Computed values

H3PO4-mediated Si–N bond cleavage in the Si(OH)3-NHSiH3 cluster model of SiN_x in water, plus 3 explicit H2O, etchant conc. 1 M, proceeding associatively by DLPNO-CCSD(T)/CBS//B3LYP-D4 plus ωB97M-V/SMD solvation (remark: this method missed its lab check; ωB97M-V's Si-N barriers are far below those from measured etch rates) => Gibbs energy barrier at 25 °C (largest rise from the reactants or any minimum reached first) 49.6 kJ/mol, log10 of the Eyring rate per bond in s⁻¹ (25 °C, 1 mol/L of etchant) 4.1
amorphous In-Ga-Zn oxide (In:Ga:Zn = 3:2:1), In atom (neighbours O at 2.04, 2.09, 2.20, 2.21 and 2.27 Å; nearest metal Ga at 3.01 Å; 4.7 Å from the defect) at interstitial H (charge 0; as H on metal; nearest metals Zn at 1.7 Å, Ga at 2.5 Å, In at 2.8 Å, Ga at 2.9 Å and In at 2.9 Å) by DFT-r2SCAN (remark: a learned potential made the glass; this method's Ga and In couplings were 30 to 70% too small in two measured radicals; the isotropic part lacks core polarization; this form is never the stable one in HSE06) => isotropic ¹¹⁵In hyperfine coupling 37.5 MHz, principal ¹¹⁵In hyperfine value (smallest in size) 35.4 MHz, principal ¹¹⁵In hyperfine value (middle in size) 35.4 MHz, principal ¹¹⁵In hyperfine value (largest in size) 41.7 MHz
a free-standing (101) film of 5 cation layers cut from tetragonal (P42/nmc) Hf0.5Zr0.5O2, indexed on a 3.6 × 3.6 × 5.2 Å cell, Hf and Zr in alternate planes, with 1 NH3 taken up on each face per 45 Å² cell by r2SCAN+rVV10 (remark: not checked against measurements; it may have no barrier to the lower form; sensitive to the arrangement of H; only metastable) => mean bond length of O bound to 4 cations (at the face with the higher vacuum level) 2.23 Å, mean Bader charge of O bound to 4 cations (at the face with the higher vacuum level) -1.34 e
β-Si3N4(0001) with a mixed termination of 6.0 OH nm⁻² and 6.0 NH nm⁻², etch step (*N)2SiF2 + HF(g) + NH3(g) → (*N)SiF3 + *NH + NH3(g) (HF breaking the Si-N back bond, with NH3 as the proton's relay; once the site has reacted with 1 HF; the site also has a dative bond to *NH2), simulation box with 1.50 nm² in-plane area by rev-vdW-DF2//r2SCAN+rVV10 (remark: not checked against measurements; a better way to the gas may need less; the surface is metastable, as it has a lower form) => desorption energy of the gaseous product 0.63 eV
amorphous In-Ga-O with In:Ga = 2:1, In atom (neighbours O at 2.09, 2.10, 2.10, 2.18 and 2.24 Å; nearest metal Ga at 3.06 Å; 2.33 Å from the defect) at an O vacancy (charge +1; the missing O was bonded to 3 In; nearest metals In at 1.9 Å, In at 2.1 Å, In at 2.3 Å, In at 3.4 Å and In at 3.4 Å) by HSE06 on r2SCAN geometries (remark: not checked against measurements; a learned potential made the glass; this method's Ga and In couplings were 30 to 70% too small in two measured radicals; the isotropic part lacks core polarization; this form is never the stable one in HSE06) => isotropic ¹¹⁵In hyperfine coupling 72.3 MHz, principal ¹¹⁵In hyperfine value (smallest in size) 69.6 MHz, principal ¹¹⁵In hyperfine value (middle in size) 70.4 MHz, principal ¹¹⁵In hyperfine value (largest in size) 77.1 MHz
the gas-phase reaction PMe2(NiPr2) → PMe2 + NiPr2 by r2SCAN-D4//PBE0-D3(BJ) (remark: not checked against measurements) => bond dissociation enthalpy at 298 K 251.6 kJ/mol
CH2CO* + O* → CHCO* + OH* step on the (111) surface of Ni by rev-vdW-DF2 (remark: this method missed its lab check) => activation barrier from the separately adsorbed reactants 1.04 eV
Yb-substituted wurtzite AlN (4.17% cation-site substitution), zero stress, single Al46Yb2N48 SQS, lowest-energy unconstrained switching path found, 48 f.u. reversed by r2SCAN+rVV10 (remark: not checked against measurements) => switching barrier 85.2 meV per formula unit
P substituting for Ti at the coincidence interface of C54 TiSi2(001) with Si-terminated 3C-SiC(111), substituting for Ti 1.1 Å from the interface plane, one solute atom per 0.59 nm², matched at 3:7 surface cells, rotated by 10.7°, SiC strained by 1.6% and 1%, with a the shortest axis and c the longest by DFT-r2SCAN (remark: not checked against measurements; an idealized interface, with no sites tried inside the SiC; the two sides sheared, so it depends on the coverage; the solute relaxes over 1 Å off that site) => segregation energy from a substitutional site in bulk TiSi2 (negative if bound) -2.08 eV
gaseous TaCl(OEt), name: chloro(ethoxo)tantalum by ωB97M-V without VV10//ωB97X-D3(BJ) (remark: a ground state's spin is unsure; spin-contaminated) => dipole moment 3.74 D
sphalerite-structure AlN:Dy (16.7 at.% of cations), σ = 0, single SQS configuration, Al40Dy8N48 by DFT-r2SCAN (remark: the same calculation in HSE06 missed its lab check; 4f levels left out) => calculated band gap (counting any defect levels) 3.38 eV
an O vacancy holding one H in amorphous Ga-Zn oxide (Ga:Zn = 1:5), mean over sites by HSE06 (relaxed in HSE06) (remark: a learned potential made the glass; not checked against measurements) => reaction energy per H of filling the vacancy from H2 gas (negative if favourable) (charge 0 when empty and +1 when filled, Fermi level at the conduction band minimum) -0.21 eV, reaction energy per H of filling the vacancy from H2 gas (negative if favourable) (charge +2 when empty and +1 when filled, Fermi level at the conduction band minimum) -1.13 eV
gas-phase dissociation Si(O)MeCl⁻ → SiOCl⁻ + CH3 by ωB97M-V//ωB97X-D3(BJ) (remark: not checked against measurements) => dissociation energy at 0 K 1.45 eV
adsorbed Mo monomer on the clean (001) surface of beta-Mo2N by rev-vdW-DF2 (remark: the same calculation in r2SCAN+rVV10 missed its lab check on metal adatoms; the adatom is metastable, as it's lower once it enters or rearranges the surface) => adsorption energy from the free atom (negative if bound) -4.559 eV
reaction Al(CH3)2Cl* → Al(CH3)Cl* + CH3* on Al-terminated θ-CuAl2(001) precovered with 15.7 Al per nm², slab area 1.46 × 10⁻¹⁴ cm² per cell by harmonic transition-state theory on RPBE//rev-vdW-DF2 (remark: may be too fast, as any rise to the separated fragments isn't counted) => log10 of the forward rate constant in s⁻¹ (200 °C) 12.2, log10 of the forward rate constant in s⁻¹ (300 °C) 12.3, log10 of the forward rate constant in s⁻¹ (400 °C) 12.3, log10 of the reaction probability per collision from the gas (300 °C) -2.7
gaseous TeCl(OEt), name: chloro(ethoxo)tellurium by ωB97X-D3(BJ) => zero-point energy 1.954 eV